Computed values

When Bi15Mg32NbO72 [P3] is calculated with r²SCAN, the enthalpy of formation is -2.10 eV per atom. When ZnRuO$_4$ [Cmmm] is calculated with r2SCAN+rVV10, the enthalpy of formation is -1.14 eV per atom. When ZrTi$_5$C$_6$ [C2/m] is calculated with r²SCAN, the enthalpy of formation is -0.94 eV per atom. We ran r²SCAN on ThZr$_5$N$_5$ [C2/m] and found that its enthalpy of formation is -1.66 eV per atom. When Ca$_7$CdGe$_{16}$O$_{40}$ [Cm] is calculated with r2SCANh, the enthalpy of formation is -2.22 eV per atom. We ran r2SCAN+rVV10 on Bi$_4$As$_3$Se [Pm] and found that its enthalpy of formation is -0.07 eV per atom. We ran r²SCAN on Li2Ge2O5 [Ccc2] and found that its enthalpy of formation is -2.00 eV per atom. We ran r2SCAN+rVV10 on CaTe [F-43m] and found that its enthalpy of formation is -1.60 eV per atom. Experiment gives CaTe (B1, Fm-3m) a formation enthalpy of -263.6 kJ/mol, or -1.366 eV/atom (298.15 K). We ran r²SCAN on Rb$_2$Sc$_2$B$_2$TeO$_{10}$ [P2$_1$/c] and found that its enthalpy of formation is -2.50 eV per atom. We ran HSE06 on ScNbO4 [C2/c] and found that its enthalpy of formation is -3.18 eV per atom. When cadmium bromide (CdBr$_2$) [P6$_3$mc] is calculated with HSE06+D3, the enthalpy of formation is -0.99 eV per atom. Experiment gives CdBr2 (R-3m) a formation enthalpy of -316.2 kJ/mol (298 K). When SrTi2Nb2O6 [P4/mmm] is calculated with r2SCAN+U, the enthalpy of formation is -2.86 eV per atom. We ran r2SCAN+rVV10 on Ca$_2$HgSe$_3$ [Cc] and found that its enthalpy of formation is -1.37 eV per atom. When Bi$_2$GeS$_4$ [R$\bar{3}$m] is calculated with r2SCAN+rVV10, the enthalpy of formation is -0.34 eV per atom. We ran r²SCAN on RbLiNd2Mo4O16 [C2/c] and found that its enthalpy of formation is -2.61 eV per atom. When orthorhombic indium vanadate is calculated with HSE06, the enthalpy of formation is -2.13 eV per atom.